| Formula | System | Theory | Remark | Result |
|---|---|---|---|---|
| rock-salt yttrium phosphide | - | PBEsol + Boltzmann transport with electron-phonon scattering | the same calculation in r2SCAN missed its lab check on Hall coefficients for a constant mean free path; may not be converged | weak-field ordinary Hall coefficient at 295 K -0.847 ×10⁻¹⁰ m³/C; lattice-scattering-limited Hall mobility at 295 K 4.4 cm² V⁻¹ s⁻¹ |
| bare TiN(100) | surface Ti atom (bonded to 5 N, and to O of the adsorbate; 0.1 Å below the adsorbate-free surface's top heavy atom; one of 4 alike) beside intact adsorbed W(CO)6, coverage 0.86 per nm² | PBEsol ΔSCF on r²SCAN+rVV10 geometries | its lab check passed, but had no case like this; its calibration, in a metal, may not carry over | Ti 2p3/2 core-level binding energy (CLBE, Fermi-level reference, aligned to one measured peak) 454.93 eV |
| amorphous 4:1:1 indium-gallium-zinc oxide | O atom (bonded to 2 In, 1 Ga and 1 Zn; 2.94 Å from the defect) at interstitial H (charge +1; as a hydroxyl; nearest metals In at 2.7 Å, Ga at 2.7 Å, In at 2.7 Å, In at 2.8 Å and In at 2.9 Å) | r²SCAN | not checked against measurements; a learned potential made the glass; without the cell's charged background, about 0.2 eV higher per unit of positive charge; with the core hole its sign may differ | ΔE$_{B}$(O 1s, initial state) with respect to the pristine-film O average 0.38 eV; initial-state O 1s core-level binding energy shift relative to the same atom in the defect-free structure 0.10 eV |
| amorphous 2:1:2 indium-gallium-zinc oxide | Ga atom (bonded to 4 O; 3.50 Å from the defect) at an O vacancy (charge 0; the missing O was bonded to 2 In and 2 Zn; nearest metals Zn at 1.8 Å, In at 1.9 Å, Zn at 2.2 Å, In at 2.5 Å and In at 2.9 Å) | r²SCAN | such values missed their lab check; a learned potential made the glass; it may ionize in a larger cell | ⁷¹Ga QCC (C_Q) 19.1 MHz; η (EFG) 0.02 |